Simulation summary

Task: estimate the r2SCAN+rVV10 result for La4GeBi2 [I-42d].
Answer: 5d-projected local density of states at the Fermi level per eV per lanthanum atom 0.92, 4f-projected local density of states at the Fermi level per eV per lanthanum atom 0.080, 4s-projected local density of states at the Fermi level per eV per germanium atom 0.007, 4p-projected local density of states at the Fermi level per eV per germanium atom 0.12, 6s-projected local density of states at the Fermi level per eV per bismuth atom 0.006 and 6p-projected local density of states at the Fermi level per eV per bismuth atom 0.094